Simulation summary

Q: What does r2SCAN give for In-site-doped InAs (F-43m) with 5.6×10²⁰ Hf atoms per cm³ (3.12% of that sublattice) (ordered neutral dopants, undoped-host lattice (r2SCAN+rVV10), site sym. -43m) (remark: not checked against measurements)?
A: The interatomic distance from Hf averaged over its first nearest neighbors (1NN) is 2.582 Å, the distance of Hf from the ideal lattice position is 0.00 Å, the total spin moment per impurity is 0.29 μB and the mean undoped-host bond length at the substitution site is 2.634 Å.